{"compound": "reaction RuO(PhEt)* → Ru(PhEt)* + O* on Ru(10-15)", "system": "PhEt: ethylbenzene", "method": "harmonic transition-state theory on optB88-vdW//rev-vdW-DF2", "remark": "the same calculation in rev-vdW-DF2 missed its lab check on barriers; the barrier may be too low, as DFT didn't follow the whole path", "log10 of the forward rate constant in s⁻¹ at 200 °C": 10.0, "log10 of the forward rate constant in s⁻¹ at 300 °C": 10.5, "log10 of the forward rate constant in s⁻¹ at 400 °C": 10.9, "log10 of the reverse rate coefficient in s⁻¹ per surface site at 300 °C, for unit coverages of the reacting species": 5.8}
{"compound": "elementary step TaI4* + * → TaI3* + I* on TaSi2(10-12) with Si termination", "method": "harmonic transition-state theory on RPBE//rev-vdW-DF2", "log10 of the forward rate constant in s⁻¹ at 200 °C": 12.2, "log10 of the forward rate constant in s⁻¹ at 300 °C": 12.2, "log10 of the forward rate constant in s⁻¹ at 400 °C": 12.2}
{"compound": "IrCl(CO)3* + Si(CH3)3* → Ir(CO)3* + SiCl(CH3)3* on Ir(111)", "method": "harmonic transition-state theory on optB88-vdW//rev-vdW-DF2", "remark": "the same calculation in rev-vdW-DF2 missed its lab check on barriers", "log10 of the forward reaction rate per site in s⁻¹ at unit coverages and 200 °C": -1.1, "log10 of the forward reaction rate per site in s⁻¹ at unit coverages and 300 °C": 1.4, "log10 of the forward reaction rate per site in s⁻¹ at unit coverages and 400 °C": 3.1, "log10 of the reverse rate coefficient in s⁻¹ per surface site at 300 °C, for unit coverages of the reacting species": 4.2}
{"compound": "the reaction SiCl2* → SiCl* + Cl* on Si/Ti-terminated Ti5Si3(0001)", "method": "harmonic transition-state theory on rev-vdW-DF2", "remark": "this method missed its lab check on barriers; the program warned about an electronic state; the barrier may be too low, as DFT didn't follow the whole path; the saddle is mainly another motion than the bond's breaking", "log10 of the forward rate constant in s⁻¹ at 200 °C": 6.3, "log10 of the forward rate constant in s⁻¹ at 300 °C": 7.5, "log10 of the forward rate constant in s⁻¹ at 400 °C": 8.3, "log10 of the reverse rate coefficient in s⁻¹ per surface site at 300 °C, for unit coverages of the reacting species": -0.4, "log10 of the reaction probability per incident gas molecule at 300 °C": 0.0}
{"compound": "the reaction NiCp2* → Ni(Cp)* + (Cp)* on Ni/Si-terminated NiSi(111) precovered with 1.9 (Cp) per nm²", "system": "1.54 nm² cell", "method": "harmonic transition-state theory on rev-vdW-DF2", "remark": "this method missed its lab check on clean surfaces' barriers; DFT didn't follow the whole path; may be too fast, as any rise to the separated fragments isn't counted", "log10 of the forward rate constant in s⁻¹ at 200 °C": -0.7, "log10 of the forward rate constant in s⁻¹ at 300 °C": 1.7, "log10 of the forward rate constant in s⁻¹ at 400 °C": 3.3}
{"compound": "reaction Mo(NH2)(Cp)* → MoCp(NH)* + H* on Mo/N-terminated β-Mo2N(001)", "method": "harmonic transition-state theory on optB88-vdW//rev-vdW-DF2", "remark": "the same calculation in rev-vdW-DF2 missed its lab check on barriers", "log10 of the forward rate constant in s⁻¹ at 200 °C": 4.1, "log10 of the forward rate constant in s⁻¹ at 300 °C": 5.6, "log10 of the forward rate constant in s⁻¹ at 400 °C": 6.8, "log10 of the reverse rate coefficient in s⁻¹ per surface site at 300 °C, for unit coverages of the reacting species": 0.9}
{"compound": "bond-breaking step SiF2* → SiF* + F* on oxygen-precovered molybdenum (110), 10.7 O nm⁻²", "system": "simulation cell of 1.12 nm² in the surface plane", "method": "harmonic transition-state theory on r2SCAN+rVV10//rev-vdW-DF2", "remark": "the same calculation in rev-vdW-DF2 missed its lab check on clean surfaces' barriers; the layer rearranges into a higher form than its reference, and a lower one may exist; the layer has a lower arrangement that the search missed", "log10 of the forward rate constant in s⁻¹ at 200 °C": 4.0, "log10 of the forward rate constant in s⁻¹ at 300 °C": 5.5, "log10 of the forward rate constant in s⁻¹ at 400 °C": 6.5}
{"compound": "loss of one H atom from adsorbed SiH2F to the Rh(211) surface, leaving SiHF* and H*", "method": "harmonic transition-state theory on optB88-vdW//rev-vdW-DF2", "remark": "the same calculation in rev-vdW-DF2 missed its lab check on barriers; a bond is so stretched that an adsorbate may be little more than its pieces", "log10 of the forward rate constant in s⁻¹ at 200 °C": 13.0, "log10 of the forward rate constant in s⁻¹ at 300 °C": 13.1, "log10 of the forward rate constant in s⁻¹ at 400 °C": 13.1}
{"compound": "elementary step AlClF* + * → AlCl* + F* on Al3Ti(110) with Al termination", "method": "harmonic transition-state theory on r2SCAN+rVV10//rev-vdW-DF2", "remark": "the same calculation in rev-vdW-DF2 missed its lab check on barriers", "log10 of the forward rate constant in s⁻¹ at 200 °C": 6.0, "log10 of the forward rate constant in s⁻¹ at 300 °C": 7.2, "log10 of the forward rate constant in s⁻¹ at 400 °C": 8.1, "log10 of the reverse rate coefficient in s⁻¹ per surface site at 300 °C, for unit coverages of the reacting species": 11.4}
{"compound": "the reaction CH2NC* + O* → CHNC* + OH* on Co(0001)", "method": "harmonic transition-state theory on rev-vdW-DF2", "remark": "this method missed its lab check on barriers", "log10 of the forward reaction rate per site in s⁻¹ at unit coverages and 200 °C": 0.8, "log10 of the forward reaction rate per site in s⁻¹ at unit coverages and 300 °C": 2.9, "log10 of the forward reaction rate per site in s⁻¹ at unit coverages and 400 °C": 4.3, "log10 of the reverse rate coefficient in s⁻¹ per surface site at 300 °C, for unit coverages of the reacting species": 5.2}
{"compound": "elementary step SiHF* + * → SiH* + F* on CoSi2(111) with Si termination", "method": "harmonic transition-state theory on optB88-vdW//rev-vdW-DF2", "remark": "the same calculation in rev-vdW-DF2 missed its lab check on barriers", "log10 of the forward rate constant in s⁻¹ at 200 °C": 2.4, "log10 of the forward rate constant in s⁻¹ at 300 °C": 4.2, "log10 of the forward rate constant in s⁻¹ at 400 °C": 5.4, "log10 of the reverse rate coefficient in s⁻¹ per surface site at 300 °C, for unit coverages of the reacting species": 7.2}
{"compound": "formation of Ta(NH)Cl3* and HCl* from Ta(NH)Cl4* and H* on the nitrogen-terminated (10-11) facet of ε-TaN", "method": "harmonic transition-state theory on rev-vdW-DF2", "remark": "this method missed its lab check on barriers; a bond is so stretched that an adsorbate may be little more than its pieces; the barrier may be far too high, as the path may not begin at the reactant's lowest pose; only an estimate, as no saddle converged; a reactant or product has no intact minimum", "log10 of the forward reaction rate per site in s⁻¹ at unit coverages and 200 °C": -12.3, "log10 of the forward reaction rate per site in s⁻¹ at unit coverages and 300 °C": -7.9, "log10 of the forward reaction rate per site in s⁻¹ at unit coverages and 400 °C": -4.8}
{"compound": "reaction Al(N(CH3)2)2* → Al(N(CH3)2)* + N(CH3)2* on Al-terminated γ-TiAl(110)", "method": "harmonic transition-state theory on r2SCAN+rVV10//rev-vdW-DF2", "remark": "the same calculation in rev-vdW-DF2 missed its lab check on barriers; the slab's lower magnetic state isn't used", "log10 of the forward rate constant in s⁻¹ at 200 °C": 1.4, "log10 of the forward rate constant in s⁻¹ at 300 °C": 3.7, "log10 of the forward rate constant in s⁻¹ at 400 °C": 5.3, "log10 of the reverse rate coefficient in s⁻¹ per surface site at 300 °C, for unit coverages of the reacting species": 9.7}
{"compound": "the reaction Al(MeCp)I2* → Al(MeCp)I* + I* on Al/Sc-terminated Al3Sc(111)", "method": "harmonic transition-state theory on r2SCAN+rVV10//rev-vdW-DF2", "remark": "the same calculation in rev-vdW-DF2 missed its lab check on barriers", "log10 of the forward rate constant in s⁻¹ at 200 °C": 11.4, "log10 of the forward rate constant in s⁻¹ at 300 °C": 11.6, "log10 of the forward rate constant in s⁻¹ at 400 °C": 11.7, "log10 of the reaction probability per incident gas molecule at 300 °C": 0.0}
{"compound": "the reaction chain-C6* → 2 CCC* on Co/Si-terminated CoSi(100)", "system": "chain-C6: a chain of bare carbon atoms", "method": "harmonic transition-state theory on RPBE//rev-vdW-DF2", "remark": "the barrier may be far too high, as the path may not begin at the reactant's lowest pose", "log10 of the forward rate constant in s⁻¹ at 200 °C": -9.0, "log10 of the forward rate constant in s⁻¹ at 300 °C": -5.3, "log10 of the forward rate constant in s⁻¹ at 400 °C": -2.7, "log10 of the reverse rate coefficient in s⁻¹ per surface site at 300 °C, for unit coverages of the reacting species": 3.0}
{"compound": "reaction AlH(hfac)* → AlH* + hfac* on Al-terminated θ-CuAl2(001)", "system": "hfac: hexafluoroacetylacetonate", "method": "harmonic transition-state theory on r2SCAN+rVV10//rev-vdW-DF2", "remark": "the same calculation in rev-vdW-DF2 missed its lab check on barriers; the barrier may be too low, as DFT didn't follow the whole path; DFT didn't follow the whole path", "log10 of the forward rate constant in s⁻¹ at 200 °C": -1.3, "log10 of the forward rate constant in s⁻¹ at 300 °C": 1.3, "log10 of the forward rate constant in s⁻¹ at 400 °C": 3.2}
{"compound": "NH3* + F* → NH2* + HF* step on the (111) surface of Cu", "method": "harmonic transition-state theory on RPBE//rev-vdW-DF2", "log10 of the forward reaction rate per site in s⁻¹ at unit coverages and 200 °C": 6.2, "log10 of the forward reaction rate per site in s⁻¹ at unit coverages and 300 °C": 7.2, "log10 of the forward reaction rate per site in s⁻¹ at unit coverages and 400 °C": 8.0, "log10 of the reverse rate coefficient in s⁻¹ per surface site at 300 °C, for unit coverages of the reacting species": 10.9}
{"compound": "CH3CH2CH2* → CH3CHCH2* + H* on the Si-terminated tetragonal WSi2(112) surface", "method": "harmonic transition-state theory on r2SCAN+rVV10//rev-vdW-DF2", "remark": "the same calculation in rev-vdW-DF2 missed its lab check on barriers; the barrier may be too low, as DFT didn't follow the whole path", "log10 of the forward rate constant in s⁻¹ at 200 °C": -4.7, "log10 of the forward rate constant in s⁻¹ at 300 °C": -1.5, "log10 of the forward rate constant in s⁻¹ at 400 °C": 0.7, "log10 of the reverse rate coefficient in s⁻¹ per surface site at 300 °C, for unit coverages of the reacting species": -0.6}
{"compound": "formation of Al(CH3CH(CH2)CH3)* and acac* from Al(CH3CH(CH2)CH3)(acac)* on the Al/Ni-terminated (110) facet of NiAl", "system": "acac: acetylacetonate", "method": "harmonic transition-state theory on r2SCAN+rVV10//rev-vdW-DF2", "remark": "the same calculation in rev-vdW-DF2 missed its lab check on barriers; DFT didn't follow the whole path", "log10 of the forward rate constant in s⁻¹ at 200 °C": 0.7, "log10 of the forward rate constant in s⁻¹ at 300 °C": 2.7, "log10 of the forward rate constant in s⁻¹ at 400 °C": 4.2, "log10 of the reverse rate coefficient in s⁻¹ per surface site at 300 °C, for unit coverages of the reacting species": 10.1}